{"formula": "alpha-Al2O3", "sg": "R-3c", "case": "Ta on Al's site, net spin 3 μB at charge -1 and 2 μB at charge -2", "xc": "DD-r²SCAN", "remark": "from an extrapolated curve; such values missed their lab check", "Franck–Condon shift dFC in charge state -2, from the geometry of charge state -1 [eV]": 2.62}
{"formula": "zircon (ZrSiO₄)", "case": "F incorporated on the O sublattice (F_O), net spin 1 μB at charge 0 and 0 μB at charge -1, in a metastable form at charge 0", "xc": "HISS", "remark": "one charge is never the lowest (negative U); such values missed their lab check", "Franck–Condon shift dFC in charge state 0, from the geometry of charge state -1 [eV]": 1.98, "Huang-Rhys parameter for charge state 0, from the relaxed geometry of charge state -1": 38, "energy of the effective phonon mode at charge 0, 1D configuration coordinate for the 0/-1 transition [meV]": 48, "Franck–Condon shift dFC in charge state -1, from the geometry of charge state 0 [eV]": 1.92, "Huang-Rhys parameter for charge state -1, from the relaxed geometry of charge state 0": 29, "energy of the effective phonon mode at charge -1, 1D configuration coordinate for the 0/-1 transition [meV]": 62}
{"formula": "hafnium zirconate", "sg": "Pc", "case": "S incorporated on the O sublattice (S_O), on the O site with 1 Hf + 2 Zr neighbours at a mean 2.11 Å, net spin 0 μB at charge 0 and 1 μB at charge -1, in a metastable form at charge 0", "xc": "DFT-r2SCAN", "remark": "such values missed their lab check", "Franck–Condon shift dFC in charge state 0, from the geometry of charge state -1 [eV]": 0.56, "Huang-Rhys parameter for charge state 0, from the relaxed geometry of charge state -1": 10, "energy of the effective phonon mode at charge 0, 1D configuration coordinate for the 0/-1 transition [meV]": 39, "energy of the effective phonon mode at charge -1, 1D configuration coordinate for the 0/-1 transition [meV]": 28}
{"formula": "hexagonal boron nitride", "case": "antisite N on the B sublattice (N_B), net spin 1 μB at charge +1 and 0 μB at charge 0", "xc": "DFT-HSE06", "remark": "such values missed their lab check", "Franck–Condon shift dFC in charge state +1, from the geometry of charge state 0 [eV]": 1.02, "Huang-Rhys parameter for charge state +1, from the relaxed geometry of charge state 0": 29, "energy of the effective phonon mode at charge +1, 1D configuration coordinate for the +1/0 transition [meV]": 32, "Franck–Condon shift dFC in charge state 0, from the geometry of charge state +1 [eV]": 0.88, "Huang-Rhys parameter for charge state 0, from the relaxed geometry of charge state +1": 12, "energy of the effective phonon mode at charge 0, 1D configuration coordinate for the +1/0 transition [meV]": 70}
{"formula": "antiferrodistortive strontium titanium oxide", "case": "Re incorporated on the Ti sublattice (Re_Ti), net spin 0 μB at charge +3 and 1 μB at charge +2", "xc": "DD-r²SCAN", "remark": "depends on the cell's size; may include a distortion of the host itself; such values missed their lab check", "Franck–Condon shift dFC in charge state +3, from the geometry of charge state +2 [eV]": 0.96, "Huang-Rhys parameter for charge state +3, from the relaxed geometry of charge state +2": 18, "energy of the effective phonon mode at charge +3, 1D configuration coordinate for the +3/+2 transition [meV]": 45, "Franck–Condon shift dFC in charge state +2, from the geometry of charge state +3 [eV]": 0.93, "Huang-Rhys parameter for charge state +2, from the relaxed geometry of charge state +3": 17, "energy of the effective phonon mode at charge +2, 1D configuration coordinate for the +3/+2 transition [meV]": 45}
{"formula": "wurtzite gallium mononitride", "sg": "P6₃mc", "case": "H-Fe pair (Hᵢ–Fe_Ga), net spin 5 μB at charge +1 and 4 μB at charge 0, in a metastable form at charge 0", "xc": "DFT-HSE06", "remark": "a lower electronic state was found; such values missed their lab check", "Franck–Condon shift dFC in charge state +1, from the geometry of charge state 0 [eV]": 0.72, "Huang-Rhys parameter for charge state +1, from the relaxed geometry of charge state 0": 23, "energy of the effective phonon mode at charge +1, 1D configuration coordinate for the +1/0 transition [meV]": 27, "Franck–Condon shift dFC in charge state 0, from the geometry of charge state +1 [eV]": 0.95, "Huang-Rhys parameter for charge state 0, from the relaxed geometry of charge state +1": 29, "energy of the effective phonon mode at charge 0, 1D configuration coordinate for the +1/0 transition [meV]": 29}
{"formula": "zinc-blende gallium monophosphide", "case": "P monovacancy (V_P), net spin 0 μB at charge -1 and 1 μB at charge -2", "xc": "DFT-r2SCAN", "remark": "one charge is never the lowest (negative U); such values missed their lab check", "Franck–Condon shift dFC in charge state -1, from the geometry of charge state -2 [eV]": 0.32, "Huang-Rhys parameter for charge state -1, from the relaxed geometry of charge state -2": 21, "energy of the effective phonon mode at charge -1, 1D configuration coordinate for the -1/-2 transition [meV]": 14, "Franck–Condon shift dFC in charge state -2, from the geometry of charge state -1 [eV]": 0.23, "Huang-Rhys parameter for charge state -2, from the relaxed geometry of charge state -1": 16, "energy of the effective phonon mode at charge -2, 1D configuration coordinate for the -1/-2 transition [meV]": 13}
{"formula": "4H-SiC", "sg": "P63mc", "case": "Si on C's site next to interstitial F, on the quasi-cubic site of C, net spin 0 μB at charge +3 and 1 μB at charge +2", "xc": "DD-r²SCAN", "remark": "one charge is never the lowest (negative U); from an extrapolated curve; such values missed their lab check", "Franck–Condon shift dFC in charge state +2, from the geometry of charge state +3 [eV]": 1.49, "Huang-Rhys parameter for charge state +2, from the relaxed geometry of charge state +3": 37}
{"formula": "monoclinic HfO2", "sg": "P21/c", "case": "Ti on Hf's site next to interstitial Li, net spin 1 μB at charge 0 and 2 μB at charge -1", "xc": "DFT-r2SCAN", "remark": "from an extrapolated curve; such values missed their lab check", "Franck–Condon shift dFC in charge state -1, from the geometry of charge state 0 [eV]": 0.68, "Huang-Rhys parameter for charge state -1, from the relaxed geometry of charge state 0": 13}
{"formula": "indium gallium zinc oxide", "sg": "P2/m", "case": "F-F pair (Fᵢ–Fᵢ), with its cations ordered, net spin 1 μB at charge -1 and 0 μB at charge -2, in a metastable form at charge -2", "xc": "DFT-HSE06", "remark": "one charge is never the lowest (negative U); such values missed their lab check", "Franck–Condon shift dFC in charge state -1, from the geometry of charge state -2 [eV]": 1.05, "Huang-Rhys parameter for charge state -1, from the relaxed geometry of charge state -2": 30, "energy of the effective phonon mode at charge -1, 1D configuration coordinate for the -1/-2 transition [meV]": 30, "Franck–Condon shift dFC in charge state -2, from the geometry of charge state -1 [eV]": 1.24, "Huang-Rhys parameter for charge state -2, from the relaxed geometry of charge state -1": 34, "energy of the effective phonon mode at charge -2, 1D configuration coordinate for the -1/-2 transition [meV]": 33}
{"formula": "monoclinic gallia", "case": "H-vacancy pair (Hᵢ–V_Ga), on the Ga site with 4 O neighbours at a mean 1.84 Å, net spin 2 μB at charge +2 and 1 μB at charge +1", "xc": "DFT-HSE06", "remark": "the same atoms are lower as another defect; such values missed their lab check", "Franck–Condon shift dFC in charge state +2, from the geometry of charge state +1 [eV]": 1.45, "Franck–Condon shift dFC in charge state +1, from the geometry of charge state +2 [eV]": 2.63}
{"formula": "ZB gallium monoarsenide", "case": "vacancy-O pair (V_Ga–O_As), net spin 2 μB at charge 0 and 1 μB at charge -1", "xc": "DD-r²SCAN", "remark": "from an extrapolated curve; such values missed their lab check", "Franck–Condon shift dFC in charge state 0, from the geometry of charge state -1 [eV]": 0.15, "Huang-Rhys parameter for charge state 0, from the relaxed geometry of charge state -1": 14}